Calculated properties

crystal  case  method  remark  result
InGaZnO$_4$ in a low-density amorphous state at 5.24 g/cm³  O atom (bonded to 1 In, 1 Ga and 1 Zn; 3.48 Å from the defect) at an O vacancy (charge 0; the missing O was bonded to 2 Ga and 2 Zn; nearest metals Ga at 1.5 Å, Ga at 1.6 Å, Zn at 2.5 Å, Zn at 3.3 Å and Zn at 3.6 Å)  HSE06 on r2SCAN geometries  such values missed their lab check; a learned potential made the glass  NQCC C_Q for ¹⁷O 5.13 MHz
amorphous oxide with a metal composition of In:Ga:Zn = 2:1:1  O atom (bonded to 3 In and 1 Ga at 1.84 to 2.53 Å), pristine structure from quench run 6  r2SCAN with semicore states  such values missed their lab check; a learned potential made the glass  NQCC C_Q for ¹⁷O 3.52 MHz
amorphous indium gallium oxide with an atomic In:Ga ratio of 3:1  O atom (bonded to 3 In and 1 Ga; 2.72 Å from the defect) at interstitial H (charge -1; as H on metal; nearest metals In at 1.7 Å, Ga at 2.3 Å, In at 3.0 Å, Ga at 3.2 Å and Ga at 3.2 Å)  DFT-r2SCAN  such values missed their lab check; a learned potential made the glass; the structure isn't a minimum in HSE06; usually not the lowest form at this charge; includes a lasting rearrangement of the glass  NQCC C_Q for ¹⁷O -2.33 MHz; quadrupolar asymmetry parameter η$_Q$ 0.81